Simulation summary

compound & space group & theory & result \\
\hline
Cs2TlTiOF5 & I4mm & r2SCAN+SOC & spin-orbit-induced spin splitting in the valence band 0.00 meV; spin splitting ΔCB 9 meV \\
Y3Ni2Al6 & Im-3m & r²SCAN & principal EFG component Vzz at the Al site 2.04 ×10²¹ V/m²; EFG asymmetry parameter η at the Al site 0.43; abs(CQ) for Al 7.23 MHz; maximum aluminum nuclear quadrupole resonance (NQR) frequency 2.10 MHz \\